{"compound": "rhombohedral MgO8S2Sr", "space_group": "#148", "method": "evGW0@r2SCAN", "computed lowest direct bandgap [eV]": 9.806}
{"compound": "HSF", "space_group": "P212121", "method": "DD-r2SCANH", "computed lowest direct bandgap [eV]": 4.923}
{"compound": "delafossite cuprous aluminate", "space_group": "#166", "system": "ε = +2% along [0001], all other strain components zero", "method": "DFT (LDA)", "computed lowest direct bandgap [eV]": 2.536}
{"compound": "MgZnHg2S4", "space_group": "Cm", "method": "DFT-HSE06", "computed lowest direct bandgap [eV]": 1.569, "harmonic mean of the directional hole effective masses [m_0]": 0.357}
{"compound": "rhombohedral CdMg3STe3", "space_group": "#160", "method": "B3LYP", "computed lowest direct bandgap [eV]": 2.738, "isotropic shear modulus μ (Hill approximation) [GPa]": 16.45, "modulus of elasticity (Hill average) [GPa]": 43.16, "second-order elastic constant C11 [GPa]": 65.94, "second-order elastic constant C12 [GPa]": 28.39, "second-order elastic constant C13 [GPa]": 22.82}
{"compound": "tetragonal AlAs5Ga2La2", "space_group": "#119", "method": "DFT-r2SCAN", "computed lowest direct bandgap [eV]": 0.183}
{"compound": "orthorhombic As3BGa2", "space_group": "#44", "method": "DFT-HSE06", "computed lowest direct bandgap [eV]": 1.616}
{"compound": "tetragonal AIS", "method": "GW (G₀W₀@r2SCAN)", "computed lowest direct bandgap [eV]": 1.377, "experiment": "band gap = 1.88 eV (chalcopyrite, 300 K, direct)"}
{"compound": "SnSi3", "space_group": "R-3m", "system": "+3% biaxial strain in the (0001) plane", "method": "DFT-HSE06", "computed lowest direct bandgap [eV]": 0.549}
{"compound": "GaAl2As2Bi", "space_group": "I-4m2", "system": "on the lattice of GaAl2As2Sb", "method": "DFT-PBEsol", "computed lowest direct bandgap [eV]": 0.399}
{"compound": "MgTiRhTl", "space_group": "F-43m", "method": "optB88-vdW", "computed lowest direct bandgap [eV]": 0.973}
{"compound": "tetragonal AlAs2B", "space_group": "#115", "method": "r2SCAN0", "computed lowest direct bandgap [eV]": 2.076}